Computed values

Within BLYP, the neutral F vacancy (4-fold site) in F<sub>3</sub>Li<sub>2</sub>Rb (I4/mmm, no. 139) (30-site supercell) is found to have a total magnetization of the cell of 1 μ_B and a maximum local spin moment of 0.130 μ_B.